DFT results

tetragonal lead tin tetrafluoride; rev-vdW-DF2; energy relative to C2221 (form 1) -16.96 meV per atom